| compound | space group | system | theory | remark | result |
|---|---|---|---|---|---|
| CdI2-type ZrTe₂ | - | - | rVV10 | - | volume 32 A^3/atom |
| Sc2AgZn16 | R3m | - | r²SCAN | - | volume 15 A^3/atom |
| orthorhombic Ca₃Ni₂Ge₃ | Cmcm, no. 63 | - | PBEsol | - | crystallographic density D_x 4.91 g/cm3; energy relative to competing phases 17 meV atom⁻¹; density of states at the Fermi level 0.69 per eV per atom |
| tetragonal ScAsTe | P4/nmm, no. 129 | - | r²SCAN+D4 | - | volume 22 A^3/atom |
| cubic Er₂MgS₄ | Fd-3m, no. 227 | - | r²SCAN+rVV10 | - | volume 24 A^3/atom |
| orthorhombic Ti₃CBi(010) surface | Cmcm, no. 63 | - | r²SCAN+rVV10 | - | surface energy σ 1.3 J m-2 |
| monoclinic La₄B₆O₁₅ | C2/c, no. 15 | - | HSE06 | - | calculated minimum direct band gap 6.72 eV |
| SrBe2N2 | I4/mcm | - | r²SCAN | - | K_0 113 GPa |
| hexagonal Hf₉W₄Se | P6₃/mmc, no. 194 | - | r²SCAN | - | E_form of the lowest-energy stoichiometric antisite pair 1.72 eV |
| Pt13B2 | P-1 | interstitial Co | r²SCAN | for that concentration alone, with the framework broken | single-atom cobalt binding energy in the host -2.10 eV |
| monoclinic HfPd₅(13-1) surface | C2/m, no. 12 | - | r²SCAN+rVV10 | - | surface energy σ 1.9 J m-2 |
| tetragonal Y₃Si₆N₁₁ | P4bm, no. 100 | Ag interstitial | r²SCAN, against HSE06's band edges | - | donor ionisation energy (E_C − E_D) 0.84 eV; acceptor charge transition level referenced to the VBM 3.58 eV; depth of the deepest CTL from the closest band edge 0.84 eV |